DFT results

HSE06 on r²SCAN geometries predicts that a Ga atom (neighbours O at 1.81, 1.83, 1.85 and 1.86 Å; nearest metal Ga at 3.02 Å; 4.39 Å from the defect) at an O vacancy (charge +1; the missing O was bonded to 3 Ga; nearest metals Ga at 1.7 Å, Ga at 2.0 Å, Ga at 2.3 Å, Ga at 3.1 Å and Ga at 3.6 Å) in amorphous Ga2O3 (remark: a learned potential made the glass; this form is never the stable one in HSE06) has a Ns↑ − Ns↓ in the atom's PAW sphere of 0.003 electrons, a p component of the local spin magnetization in the PAW sphere of 0.004 electrons and a net spin of d character in the atom's projector augmented-wave sphere of 0.001 electrons.
r²SCAN+rVV10 predicts that Mo_5 cluster on α-cristobalite SiO₂(101) functionalized with F at 4.9 per nm² (unreacted with the surface) (remark: this method missed its lab check; rests on an intact structure that is metastable against reacting with the surface; the flat form may be barely stable, or a saddle; its magnetic state differs between methods) has an energy of the heaped or upright form less the flat-lying form of -3.45 eV.
one-shot HSE06 on r²SCAN+rVV10 orbitals and geometries gives an isolated slab with 8 metal-atom layers built from bulk P21/c HfO₂ in the (011) orientation (with 3 H2O taken up on each face per 37 Å² cell) (remark: not checked against measurements) a relative energy (references: bulk monoclinic P21/c and free H₂O, 0 K) of -39.1 meV per cation.
HSE06 predicts that a Li-on-Zn substitution next to a vacant In site (LiZn–VIn) in InGaZnO₄ (IGZO) (No. 10) (with its cations ordered, on the In site with 6 O neighbours at a mean 2.19 Å, net spin 2 μB at charge -2 and 1 μB at charge -3) (remark: one charge is never the lowest (negative U); the pair isn't bound at some charges; from an extrapolated curve; such barriers missed their lab check, and real ones can be far lower) has an electron capture barrier Eb (classical, CCD, initial charge state q = -2) of 0.02 eV, a nonradiative electron capture barrier in the Marcus approximation, charge state -2 before capture of 0.04 eV, a classical hole capture barrier at charge -3 from the configuration coordinate diagram of 0.06 eV and a Marcus barrier for hole capture in charge state -3 of 0.02 eV.
HSE06 gives O vacancy near the amorphous Al₂O₃/amorphous SiO₂ interface (2.6 Å into the amorphous Al2O3 from interface 1, total charge +1, reaction: H in the O vacancy → the vacancy + H on a nearby anion) (remark: one path at one site in one model; not checked against measurements) a forward barrier height of 3.54 eV.
HSE06 on r²SCAN geometries predicts that a Ga atom (neighbours O at 1.85, 1.88, 1.92 and 2.00 Å; nearest metal Ga at 3.18 Å; 1.77 Å from the defect) at an O vacancy (charge +1; the missing O was bonded to 1 In and 2 Ga; nearest metals Ga at 1.8 Å, In at 2.0 Å, Ga at 2.5 Å, Ga at 3.4 Å and Ga at 3.5 Å) in amorphous indium gallium oxide with an atomic In:Ga ratio of 1:5 (remark: a learned potential made the glass) has a Ns↑ − Ns↓ in the atom's PAW sphere of 0.024 electrons, a p component of the local spin magnetization in the PAW sphere of 0.018 electrons and a net spin of d character in the atom's projector augmented-wave sphere of 0.005 electrons.
optB88-vdW//rev-vdW-DF2 predicts that the platinum (111) surface with adsorbed NH (1.29 nm² cell) (remark: the surface itself rearranges; may be far too high, as forms that rebuild the surface were set aside) has an E_f per adsorbate at 13.2 nm⁻² (average, referenced to NH₃(g) and H₂(g)) of 1.61 eV.
r²SCAN+rVV10 gives a polar o-phase (Pca21) ZrO₂ (001) film with 6 layers of metal ions and vacuum on both sides (polar axis c, 1×2 cell, with 2 × (OH⁻ added on the positive face and H⁺ added on the negative face) per 53 Å² cell) (remark: not checked against measurements; sensitive to the arrangement of H) a vacuum level (VL) offset of the +P face with respect to the −P face of 0.90 eV.
LC-ωPBE-D3(BJ)/SMD//B3LYP-D4 gives the aqueous cleavage of the Zn-O bond of Zn(OH)(H2O)2-OZn(OH)(H2O)2 (a cluster model of an oxide of In, Ga, Zn or Sn, such as IGZO or ITO) by NH2OH (by its O) (3 further explicit waters, etchant at 1 mol/L, a path on which the metal first binds the new group) (remark: this method missed its lab check; includes the metal's uptake of water; the metal may hold too few waters; forms with a further bridge, which can be much lower, were left out) a ΔG of the reactant complex vs. separated reactants (25 °C) of -7.7 kJ mol⁻¹, a Gibbs free energy of the first transition state (Zn-O bond formation) relative to the separated reactants at 25 °C of 14.8 kJ mol⁻¹, a ΔG of the intermediate vs. separated reactants (bond intact, new ligand other than H2O on the metal, 25 °C) of -12.2 kJ mol⁻¹, a Gibbs free energy change ΔG on going from the separated reactants to the second TS (Zn–O scission) at 25 °C of 34.0 kJ mol⁻¹ and a Gibbs free energy of the product complex relative to the separated reactants at 25 °C of 11.1 kJ mol⁻¹.
r²SCAN on r²SCAN+rVV10 geometries gives a Hf atom (bonded to 10 C and 2 Cl, and to O of the surface) of intact adsorbed HfCp2Cl2 on (2×2)-O/Ru(0001) (0.25 ML, hcp hollow) (coverage 0.99 per nm²) an initial-state Bader charge of Hf (no core hole) of 2.23 e, a final-state partial charge on Hf from Bader analysis, including the charge of the core hole of 2.05 e and a Bader electrons gained by the adsorbate upon core-hole creation (overestimates the charge transfer) of 0.75.
ωB97M-V without VV10//ωB97X-D3(BJ) predicts that gaseous MnBr(CO)4 (name: bromotetracarbonylmanganese) (remark: not checked against measurements) has an isotropic static electronic polarizability of 16.4 Å3.
optB88-vdW//r²SCAN+rVV10 predicts that the reaction MoO2Br2 → MoO2Br* + Br* at a full inhibitor layer of acetylacetone (enol) (bound by Hacac → C5H7O2* + ½ H2; 3.3 per nm²) on bare (110) face of molybdenum (1.54 nm² cell) (remark: not checked against measurements; from a constrained structure, not a true saddle; the inhibitors move aside, over an unknown barrier; the top may be a constrained point on the way into the layer) has a saddle-point energy relative to the isolated reactants of 1.39 eV.
PBEsol gives rutile-type TiO₂ with 2 La on the Ti sublattice and 2 F on the O sublattice per 8-formula-unit cell (lowest arrangement found, stress-free, space group P1) (remark: not checked against measurements; the rutile cell is partly reconstructed) a lowest non-acoustic phonon frequency at the gamma point (24-atom cell, LO-TO splitting omitted) of 91 1/cm and a highest long-wavelength optical phonon frequency (24-atom cell, no longitudinal-transverse splitting) of 797 1/cm.
HSE06 on r²SCAN geometries predicts that an O atom (bonded to 1 In and 3 Zn; 3.34 Å from the defect) at an O vacancy holding one H (charge -1; as H on metal; the missing O was bonded to 1 Ga and 2 Zn; nearest metals Zn at 1.6 Å, Zn at 1.7 Å, Zn at 2.1 Å, Zn at 2.2 Å and Zn at 3.3 Å) in amorphous indium gallium zinc oxide with an atomic ratio of In:Ga:Zn = 1:1:4 (remark: such values missed their lab check; a learned potential made the glass; it may ionize in a larger cell; metals trap two of the electrons, and in HSE06 such forms are almost never as stable as charge +1; includes a lasting rearrangement of the glass) has a ¹⁷O C_Q of 2.52 MHz.
HSE06 ΔSCF gives an O atom (bonded to 1 Si at 1.59 Å and 1 In at 2.05 Å with an angle of 128°; 1.8 Å into the amorphous SiO2 from the interface) in a stack of a-SiO₂ on a-InGaZnO₄ (model 2) (remark: atoms' shifts narrowly missed their lab check; one small model of the interface; includes this model's interface dipole) a ΔEB(O 1s) referenced to the average line position inside the a-InGaZnO₄ layer of -0.35 eV.
RPBE on r²SCAN geometries gives interstitial Zn in TiC (Fm-3m) (remark: not checked against measurements; it pushes an atom of C off its site) a dissolution energy of Zn, referenced to bulk Zn of 5.64 eV.
r²SCAN-D4/SMD//B3LYP-D4 with no outer waters predicts that the aqueous conversion of [SnCl(H2O)3]⁺ (seesaw, singlet) to [SnCl(H2O)4]⁺ (square pyramidal, singlet) (balanced by liquid water) (remark: not checked against measurements) has a standard Gibbs energy change at 25 °C of 10.4 kJ mol⁻¹.
r²SCAN+rVV10 gives wurtzite AlN with In on 8.33% of the cation sites ((0001) film at -1% biaxial strain, one quasi-random Al44In4N48 cell) a density of 3.789 g/cm^3, an ω_eff,⊥ of the polar phonons (⊥ c) of 671 1/cm and an effective IR-active phonon frequency for E ∥ c of 616 1/cm.
HSE06 gives a substitutional N dopant next to an interstitial O atom (N_Si–Oᵢ) in diamond cubic silicon (No. 227) (in its lowest form at each charge) a (+/0) thermodynamic transition level above the valence band edge of 0.32 eV, a pressure dependence of the (+1/0) level above EV, d(ET − EV)/dP of 53 meV/GPa and a pressure coefficient of the (+1/0) transition level relative to the conduction band, as depth below the CBM of -71 meV/GPa.
rev-vdW-DF2 predicts that Ti(N(CH3)2)2Cp adsorbed on Si-terminated C49-TiSi2(021) (axes a < c < b) (remark: some starts fell apart, so it may be short-lived) has a d(C–C) in the adsorbate of 1.42 angstrom.
HSE06 (relaxed in HSE06) predicts that a-InGaZnO (In:Ga:Zn = 4:1:1) with one O atom replaced by N (mean over sites) (remark: a learned potential made the glass; not checked against measurements, and a related check on crystals missed; the sites that gave a value needn't be typical) has a reaction energy ΔE for V_O (charge +2) + ½N₂ → filled site (charge -1) with EF at the conduction band minimum (negative if favourable) of 1.61 eV.
CCSD(T)//ωB97X-D3(BJ) gives the gas-phase dissociative ionization e⁻ + GaH2(OEt) → GaH(OEt)⁺ + H + 2 e⁻ (remark: not checked against measurements) a thermodynamic energy threshold E_thr at 0 K of 10.31 eV.
r2SCAN gives a Zn atom (bonded to 4 O; 3.41 Å from the defect) at an O vacancy holding one H (charge +1; as H on metal; the missing O was bonded to 1 In and 3 Zn; nearest metals Zn at 2.0 Å, In at 2.1 Å, Zn at 2.4 Å, Zn at 2.5 Å and Zn at 3.4 Å) in amorphous In-Ga-Zn oxide (In:Ga:Zn = 3:1:2) (remark: such values missed their lab check; a learned potential made the glass) a ⁶⁷Zn quadrupolar coupling constant C_Q of 25.9 MHz and an electric field gradient asymmetry parameter of 0.29.
PBE0-D3(BJ) predicts that gaseous Ti(OMe)4(PMe3) has a dipole moment of 2.27 D, an energy of the highest-lying occupied molecular orbital of -6.51 eV, a computed energy difference between the LUMO and the HOMO of 5.90 eV, a ZPE of 736.0 kJ mol⁻¹, an absolute entropy at 298 K (standard state) of 670 J/(mol K) and a harmonic IR peak position of the most intense band of 1143 1/cm.
scalar-relativistic r²SCAN predicts that an isolated neutral Tc–Ba atom pair (lowest electronic state found, relative to the separate atoms) (remark: not checked against measurements; r2SCAN's free Tc atom has a configuration that isn't the lowest in CCSD(T)) has a V(r = 1.8 Å) of 3.932 eV, a V(r = 2 Å) of -0.166 eV and a V(r = 2.2 Å) of -1.555 eV.
RPBE//r²SCAN+rVV10 gives the reaction 1/2 Br2(g) → Br(surface) on initially bare TiN(100), after adsorbing 1.4 Br per nm² (0.71 nm² cell) (remark: not checked against measurements) an integral reaction energy at this coverage, averaged from zero coverage of -1.92 eV.
r2SCAN predicts that V_O near the m-HfO₂(001)/a-SiO₂ interface (3.4 Å into the amorphous SiO2 from interface 1, at a site bonded to 2 Si) (remark: one site in one model; a metastable level in HSE06; the same calculation in HSE06 missed its lab check) has a height of the +2/+1 charge-state transition level above the valence band maximum of monoclinic HfO₂ of 1.81 eV and a height of the +1/0 charge-state transition level above the valence band maximum of monoclinic HfO₂ of 1.34 eV.
r²SCAN+rVV10 gives C-for-Se substitution in a freestanding 1T-phase HfSe₂ monolayer (remark: such values missed their lab check) a (2+/+) thermodynamic transition level above the valence band edge of -0.33 eV, a (2+/+) thermodynamic transition level below the conduction band edge of 1.28 eV and a (+2/+1) charge transition level relative to the vacuum level of -6.22 eV.
BEEF-vdW on rescaled rev-vdW-DF2 geometries predicts that substitutional P on one Si site 1.5 Å below the Si-terminated IrSi(011) surface (axes b < a < c) (remark: the same calculation in rev-vdW-DF2 missed its lab check on pure metals) has a ΔE for host + PH₃(g) → host with P in place of one Si + 3/2 H₂(g) + Si(s) of 0.08 eV and a segregation energy ΔE_seg referenced to a like site 4.5 Å beneath the surface (negative values favour this site) of -0.12 eV.
PBEsol + Boltzmann transport with a constant mean free path gives PtTaTe₅ (No. 63) (r2SCAN structure, axes a < b < c) (remark: the same calculation in r2SCAN missed its lab check; without dispersion, so weakly bound layers or chains may lie too far apart; so anisotropic that a polycrystal's value can lie far from the mean) a weak-field ordinary Hall coefficient at 295 K with the magnetic field along the a axis of 9.06 ×10⁻¹⁰ m³/C, a low-field Hall coefficient R0 for H ∥ b at T = 295 K of 8.66 ×10⁻¹⁰ m³/C, an ordinary Hall coefficient R0 in the low-field limit (T = 295 K, H ∥ c, negative for electrons) of 8.47 ×10⁻¹⁰ m³/C and a 295 K ordinary Hall coeff. (low field, avg. over directions, − for electrons, + for holes) of 8.73 ×10⁻¹⁰ m³/C.
binary-encounter-Bethe (BEB) theory on Hartree-Fock orbitals with an ωB97M-V threshold gives gaseous BEt2 (name: diethylboron) (remark: not checked against measurements) a peak electron-impact TICS of 13.4 Å² and an incident electron energy at maximum ionization cross section of 72 eV.
r²SCAN+rVV10 gives an isolated slab with 8 metal-atom layers built from bulk P21/c Hf₀.₅Zr₀.₅O₂ in the (001) orientation (Hf and Zr in alternate planes, with 2 × (O replaced by 2 F) on each face per 27 Å² cell) (remark: not checked against measurements; the k-mesh can miss a band edge) an electron affinity from the bulk band edge for the surface with the higher vacuum level of 5.15 eV and a bulk-referenced electron affinity (lower-vacuum-level side) of 5.06 eV.